Calculated properties

Mg5 S6 Zn1 (No. 12), uniaxially strained by +1% along [100]; WC; theoretical band-gap energy 1.83 eV
C8 Hf1 Si7 (No. 6); r2SCAN; theoretical band-gap energy 2.14 eV